Simulation summary

Q: What does r2SCAN give for CdHgZnTe₃ [Pmm2, No. 25]?
A: The average volume per atom is 32.9 Å^3/atom.

Task: estimate the optB88-vdW result for PtAu3 [C2/m] (remark: without LO-TO splitting).
Answer: highest-frequency Γ mode without LO–TO splitting 169 cm^-1

Task: estimate the PBEsol result for ScRhTe [F-43m] (+1.5% biaxial strain in the (001) plane).
Answer: energy difference ΔE with respect to the unstrained lattice 5.415 meV atom⁻¹ and average in-plane stress (σ_xx + σ_yy)/2 (tensile > 0) 2.799 GPa

Task: estimate the SevenNet-0 (machine-learned potential) result for Ag₂InO₄ [I4₁/a, No. 88].
Answer: average volume per atom 12.4 Å^3/atom

Task: estimate the r2SCAN result for ordered In₀.₆Al₀.₄Sb [Imm2, No. 44].
Answer: formation energy per atom -0.25 eV/atom

Q: What does PET-OMat-S (machine-learned potential) give for TaTi₃Mo₄ [Pmmm, No. 47]?
A: The formation energy per atom is -0.07 eV/atom.

Q: What does HSE06 give for LaYSbTe [R3m, No. 160]?
A: The frequency of the lowest Γ-point optical mode (negative values denote imaginary frequencies) is 106.8 cm^-1.

Task: estimate the HSE06+D3(BJ) result for MgAu₂F₈ [C2/m, No. 12] ((001) biaxial strain, ε = -1.5%).
Answer: calculated smallest valence-to-conduction band gap at the same k-point 4.042 eV, energy difference ΔE with respect to the unstrained lattice 2.774 meV atom⁻¹ and average in-plane stress (σ_xx + σ_yy)/2 (tensile > 0) -2.189 GPa